Calculated properties

[r²SCAN+rVV10] hydroxylated α-cristobalite SiO2(101) (single silanols, 4.9 OH/nm²), reaction O-H* + SiMe3(NHSiMe3) + H2O → O-SiMe3* + SiMe3(NH2) + H2O (first ligand exchange), computational cell spanning 1.63 nm^2 (remark: not checked against measurements): E_coads of both molecules prior to reaction, negative for binding = -1.61 eV, E_rxn (non-interacting reactants to non-interacting products) = -0.75 eV, energy of the separated products relative to the separated reactants for the best site identified = -0.83 eV, energy change on going from infinitely separated reactants to surface-bound products, before any desorb = -2.35 eV, desorption energy of the two gas-phase products = 1.60 eV